Computed values

Calculations on a sulfur-on-silicon substitution (S_Si) in FeSi-type RuSi with r2SCAN with HSE06 band edges (remark: a further charge may be stable; this method missed its lab check) yield a most positive stable charge state of 2 e and a lowest value of q among the stable charge states of 0.00 e.

With transition-state theory on rev-vdW-DF2//r2SCAN+rVV10, we obtain for the reaction O-H* + Ru(dmbd)(CO)3 → O-Ru(CO)3(dmbd·H)* (Ru(dmbd)(CO)3 = tricarbonyl(2,3-dimethylbutadiene)ruthenium) at a full inhibitor layer of (dimethylamino)trimethylsilane (bound by SiMe3(NMe2) + H* → SiC3H9* + C2H7N; 2.8 per nm²) on OH-terminated amorphous SiO2 (4.1 OH nm⁻²) (surface cell area 1.45 nm², p = 10 Pa) (remark: not checked against measurements; a higher saddle may lie on the way; one patch of a glass that a learned potential made; the slab has a lower form; with estimated vibrations) an Arrhenius Ea of the reaction from the adsorbed state at 250 °C of 3.76 eV, a log10(k/s⁻¹) from the adsorbed state at 250 °C of -25.2, a log10 of the reverse rate constant in s⁻¹ at 250 °C of -3.1 and a log10 of the fraction of impinging molecules that react at 250 °C of -39.8.

Calculations on dissociative electron attachment to gas-phase PtF yielding F⁻ and Pt with CCSD(T)//ωB97X-D3(BJ) (remark: not checked against measurements; a ground state's spin is unsure) yield a thermochemical threshold at 0 K of 0.11 eV.

Calculations on aqueous-phase Si–Br cleavage through NH3 attack on a Si(SiH3)3–Br cluster representing silicon after halogen etching (associative pathway, 3 additional explicit waters, etchant concentration 1 mol/L) with ωB97M-V/SMD//B3LYP-D4 (remark: this method missed its lab check; no saddle was found, so a constrained structure stands in for it) yield a G(TS2) − G(separated reactants) for the Si–Br bond-breaking step at 25 °C of 29.1 kJ/mol.

Calculations on the reaction Hf-N + H2O → Hf-OH + H-N of one molecule with one Hf-N bond in vitreous Hf2Si2O5N2 (one 2.01 Å bond chosen for a low-energy saddle point, first shell 3 O + 2 N around the attacked Hf and 4 Hf around the leaving N, whose remaining bonds make angles of 96°, 103° and 151° with that bond) with transition-state theory on r2SCAN+rVV10 (remark: not checked against measurements; a learned potential made the glass; other bonds change too; the attacked bond doesn't fully break; no tunnelling or back reaction) yield a lg A at 25 °C (prefactor A in s⁻¹, incl. ZPVE contribution) of 14.6, a lg A at 400 °C (prefactor A in s⁻¹, incl. ZPVE contribution) of 13.7 and a lg A at 900 °C (prefactor A in s⁻¹, incl. ZPVE contribution) of 13.5.

Calculations on pseudomorphic Ag on bare TiN(111), ending in Ti (2 monolayers) with r2SCAN+rVV10 (remark: the slab's magnetism may be an artefact) yield a work function, φ of 4.20 eV, a shortest bond from the contact layer to a substrate Ti atom of 2.87 Å, a first-layer Bader charge per atom of -0.44 e, an unsigned Hirshfeld spin moment per atom in the outermost layer of 0.00 Bohr magnetons and a surface-layer d-band centre with respect to the Fermi level of -4.28 eV.

Calculations on H-atom loss on electron ionization of gaseous SbHCl (products: SbCl⁺ + H + 2 e⁻) with r2SCAN-D4//ωB97X-D3(BJ) (remark: not checked against measurements) yield a thermochemical threshold at 0 K of 10.96 eV.

Calculations on an O atom (bonded to 4 In; 3.23 Å from the defect) at an O vacancy (charge +2; the missing O was bonded to 2 In, 1 Ga and 1 Zn; nearest metals Zn at 1.8 Å, Ga at 2.5 Å, In at 2.6 Å, In at 2.7 Å and Zn at 3.5 Å) in amorphous In-Ga-Zn oxide (In:Ga:Zn = 4:2:3) with HSE06 on r2SCAN geometries (remark: such values missed their lab check; a learned potential made the glass; the structure isn't a minimum in HSE06) yield a ¹⁷O C_Q of 1.31 MHz.

With DD-r2SCAN, we obtain for a molybdenum interstitial defect (Mo_i) in Si-I (spin-polarized, total moment 1 μB at charge state +1 and 0 μB at charge state 0) (remark: such values missed their lab check) a lattice relaxation energy in charge state +1, starting from the relaxed structure of charge state 0 of 0.08 eV, an electron–phonon coupling strength (Huang–Rhys factor) in charge state +1, from the geometry of charge state 0 of 3.1, an effective vibrational quantum ħΩ at charge +1 along the generalized coordinate Q between charge states +1 and 0 of 25 meV, a lattice relaxation energy in charge state 0, starting from the relaxed structure of charge state +1 of 0.08 eV, an electron–phonon coupling strength (Huang–Rhys factor) in charge state 0, from the geometry of charge state +1 of 2.9 and an effective vibrational quantum ħΩ at charge 0 along the generalized coordinate Q between charge states +1 and 0 of 27 meV.

Calculations on the second transition state in the aqueous cleavage of the Ge-Ge bond of Ge(GeH3)(SiH3)(OH)-GeH3 (a cluster model of SiGe) by OH⁻ (3 further explicit waters, etchant at 1 mol/L, associative path; at this point: Ge-Ge breaks) with ωB97M-V/SMD//B3LYP-D4 yield a Ge-Ge Wiberg bond order (bond to the leaving group) of 0.54, an intrinsic atomic orbital partial charge on the central germanium atom of 0.68 e and an IAO charge on the leaving Ge of -0.14 e.

Calculations on H atom transfer from adsorbed COOH to the Si-terminated C54-TiSi2(111) surface, leaving CO2* with rev-vdW-DF2 (remark: this method missed its lab check) yield an energy barrier for the surface reaction from the adsorbed initial state of 0.83 eV.

Calculations on Pca2₁ Hf0.75Zr0.25O2 with an uncompensated oxygen-vacancy concentration of 1.56% of the O sublattice (stress-free cell, one SQS of composition Hf24Zr8O63, uniform +P to -P reversal, polar ↔ spacer layers) with HSE06 on r2SCAN+rVV10 geometries (remark: another path to the same state is lower) yield a calculated bandgap (at the transition state) of 2.43 eV.

With LAK, we obtain for W2N (I41/amd) (r2SCAN structure) (remark: the lattice has imaginary phonons at 295 K in one or more functionals) a product of bulk resistivity and electron mean free path for current along a, with constant mean free path of 8.28 ×10⁻¹⁶ Ω m², a ρλ along the c axis at constant λ of 10.7 ×10⁻¹⁶ Ω m² and a ρ×λ figure of merit (constant mean free path, from the isotropic average of the conductivity tensor) of 8.96 ×10⁻¹⁶ Ω m².

Calculations on the aqueous cleavage of the Sn-O bond of Sn(OH)3-OSn(OH)3 (a cluster model of SnO2) by HF2⁻ (3 further explicit waters, etchant at 1 mol/L, a path on which the metal first binds the new group) with PBE0-D3(BJ)/SMD//B3LYP-D4 (remark: this method missed its lab check; the change with temperature is unreliable; the metal has fewer neighbors than in many solids, so may react far more easily than its film; the metal may hold too few waters; ωB97M-V's barriers on metals are below measured ones; forms with a further bridge, which can be much lower, were left out) yield a log10 of the reaction rate per bond in 1/s from the Eyring equation at 80 °C with 1 M etchant of 6.6.

With self-consistent HSE06 on r2SCAN+rVV10 geometries, we obtain for a wurtzite-type Al0.67Sc0.33N(0001) capacitor with Ti-terminated TiC(111) electrodes at zero bias (8 cation planes in the film, cation-ordered with zigzag chains of the minority species, lattice mismatch taken up by straining the rock-salt TiC, sharp-interface monodomain model) (remark: the same calculation in HSE06 missed its lab check; the electrode is strained by up to 7.1%; a band edge is near the Fermi level in r2SCAN+rVV10, so carriers may spill into the film; a hybrid is unreliable in the metal) an EC − EF at the interface that the polarisation points away from of 1.02 eV, an electron injection barrier at the electrode to which the polarization points of 0.44 eV, a Φp (P pointing away from the interface) of 3.10 eV and a Φp (P pointing toward the interface) of 3.68 eV.

Calculations on Zn-Zr co-doped wurtzite AlN with 8.33% Zn and 8.33% Zr on the cation sites ((0001) thin film under +2% biaxial strain, one quasirandom Al40Zn4Zr4N48 supercell) with r2SCAN+rVV10 (remark: the same calculation in HSE06 missed its lab check) yield a calculated bandgap (counting any defect levels) of 2.64 eV.

Calculations on a surface Ru atom (bonded to H and 9 Ru, and to Si of the adsorbate; 1.1 Å below the adsorbate-free surface's top heavy atom; one of 3 alike) beside reacted trisilylamine (split into H4NSi3 (on O and Ru) and 5 × H (on Ru)) on (2×2)-O/Ru(0001) (0.25 ML, hcp hollow) (adsorption density 0.99 nm⁻²) with r2SCAN on r2SCAN+rVV10 geometries (remark: other products may be lower) yield a Bader charge on Ru in the ground state of -0.04 e, a final-state partial charge on Ru from Bader analysis, including the charge of the core hole of -0.33 e and a highest minus lowest initial-state Ru 3d5/2 core-level shift (CLS) among like atoms of 0.15 eV.

With ωB97M-V//ωB97X-D3(BJ), we obtain for the gas-phase dissociative ionization e⁻ + GaF2 → GaF⁺ + F + 2 e⁻ (remark: not checked against measurements) a thermochemical threshold at 0 K of 13.44 eV.

Calculations on a two-atom system of uncharged Re and Hg in free space (different orbitals for different spins, lowest state found) with scalar-relativistic r2SCAN yield a ⟨S²⟩ value at R = 1 Å of 3.76, a ⟨S²⟩ value at R = 1.1 Å of 3.76, a ⟨S²⟩ value at R = 1.2 Å of 3.76, a ⟨S²⟩ value at R = 1.3 Å of 3.76, a ⟨S²⟩ value at R = 1.4 Å of 3.76 and a ⟨S²⟩ value at R = 1.5 Å of 3.77.

With ωB97M-V//ωB97X-D3(BJ), we obtain for gaseous CoOF2 (name: difluorooxocobalt) a GS spin multiplicity of 4.

With r2SCAN+rVV10, we obtain for w-Al0.67Sc0.33N:Y with Y at 8.33% of cation sites ((0001) thin film under -1% biaxial strain, one quasirandom Al28Sc16Y4N48 supercell) (remark: this method missed its lab check) a high-frequency dielectric constant perpendicular to the c axis of 5.21 and an ε∞ (E ∥ c) of 5.37.

With B2GP-PLYP-D3(BJ)//ωB97X-D3(BJ), we obtain for the gas-phase dissociative ionization e⁻ + PH2(NHMe) → PH2 + NHMe⁺ (rearranged) + 2 e⁻ (remark: not checked against measurements) a thermochemical threshold at 0 K of 8.95 eV.

Calculations on a tin-on-silicon substitution (Sn_Si) in HfSiO4 (I4_1/amd) with HSE06 hybrid DFT (remark: this charge state isn't settled) yield a dNN(Sn–O) at q = +2 of 1.86 Å, a displacement of Sn from the lattice site in charge state +2 of 1.13 Å, a dNN(Sn–O) at q = 0 of 1.87 Å, a displacement of Sn from the lattice site in charge state 0 of 0.00 Å, a dNN(Sn–O) at q = -2 of 2.05 Å and a displacement of Sn from the lattice site in charge state -2 of 0.63 Å.

Calculations on F interstitial in low-density amorphous InGaZnO4 (5.24 g/cm³) (site occupied as fluoride at defect charge -1, F bound 2.00 Å from Ga and 2.13 Å from In, electron chemical potential at the CBM, ½F2 reference state) with HSE06 hybrid DFT (remark: a learned potential made the glass; not checked against measurements; one site in one model) yield a formation energy of the defect in the -1 charge state of -3.48 eV.